Calculated properties

We ran PBEsol on BaCu2GeS3Se in P1 (+2% biaxial strain in the (100) plane) and found that its lowest ω_opt(Γ) (< 0 if imaginary) is 30.85 cm-1.

We ran r2SCAN on In4P2AsSb in I-42m and found that its lowest ω_opt(Γ) (< 0 if imaginary) is 56.12 cm-1, its isotropic average of the lattice thermal conductivity tensor at 300 K is 17.00 W m⁻¹ K⁻¹, its lattice thermal conductivity perpendicular to the c axis at 300 K is 17.60 W m⁻¹ K⁻¹, its κ_ph ∥ c at 300 K is 15.81 W m⁻¹ K⁻¹ and its lattice thermal conductivity (κ_xx + κ_yy + κ_zz)/3 at 300 K with one isotope per element is 17.08 W m⁻¹ K⁻¹.

We ran rVV10 on BiSb3S4Te2 in Cm and found that its lowest ω_opt(Γ) (< 0 if imaginary) is 19.88 cm-1.

We ran PBEsol on PbZnS2 in Pmn21 and found that its lowest ω_opt(Γ) (< 0 if imaginary) is 30.76 cm-1, its average electronic part of the relative permittivity is 8.018 and its n_∞ (orientational average) is 2.832.

We ran HSE06 on BaCdPt2In in F222 and found that its lowest ω_opt(Γ) (< 0 if imaginary) is 71.93 cm-1.

When Mg2SnO4 in Pbam is calculated with PBEsol, the lowest ω_opt(Γ) (< 0 if imaginary) is 110.0 cm-1, the isotropic average of the lattice thermal conductivity tensor at 300 K is 9.483 W m⁻¹ K⁻¹ and the lattice thermal conductivity (κ_xx + κ_yy + κ_zz)/3 at 300 K with one isotope per element is 9.650 W m⁻¹ K⁻¹.

We ran EAM (force field) on L12 Pt3Ag in Pm-3m (-1% uniaxial strain along [110]) and found that its lowest ω_opt(Γ) (< 0 if imaginary) is 101.6 cm-1.

When AuBiS2 in R-3m (+0.75% biaxial strain in the (0001) plane) is calculated with PET-OMat-S (machine-learned potential), the lowest ω_opt(Γ) (< 0 if imaginary) is 39.32 cm-1.

When CaAuSb in P63mc (+1.2% uniaxial strain along [1-100]) is calculated with PBEsol, the lowest ω_opt(Γ) (< 0 if imaginary) is 52.08 cm-1.

We ran r2SCAN on SrGeF6 in Fm-3m and found that its lowest ω_opt(Γ) (< 0 if imaginary) is -29.27 cm-1, its average electronic part of the relative permittivity is 1.792, its n_∞ (orientational average) is 1.339 and its birefringence (n_e − n_o) is 0.000.

When SrCaPb2O6 in Pmc21 is calculated with HSE06, the lowest ω_opt(Γ) (< 0 if imaginary) is 63.58 cm-1.

When AgPbAlTe3 in Cm is calculated with HSE06, the lowest ω_opt(Γ) (< 0 if imaginary) is 29.05 cm-1.

We ran MACE-MPA-0 (machine-learned potential) on Na2SrPbCl6 in R3 and found that its lowest ω_opt(Γ) (< 0 if imaginary) is 60.33 cm-1.

When Mg2Ga3AlO8 in R3m is calculated with PBEsol, the lowest ω_opt(Γ) (< 0 if imaginary) is 120.7 cm-1, the average electronic part of the relative permittivity is 3.678, the isotropic average of the lattice thermal conductivity tensor at 300 K is 15.42 W m⁻¹ K⁻¹, the lattice thermal conductivity perpendicular to the c axis at 300 K is 15.43 W m⁻¹ K⁻¹, the κ_ph ∥ c at 300 K is 15.40 W m⁻¹ K⁻¹ and the lattice thermal conductivity (κ_xx + κ_yy + κ_zz)/3 at 300 K with one isotope per element is 15.54 W m⁻¹ K⁻¹.

When In5GaP5As in P3m1 ((11-20) plane strained biaxially by +1%) is calculated with PET-OMat-S (machine-learned potential), the lowest ω_opt(Γ) (< 0 if imaginary) is 32.83 cm-1.

We ran HSE06 on Mg4HgS2Se3 in R3m and found that its lowest ω_opt(Γ) (< 0 if imaginary) is 25.70 cm-1.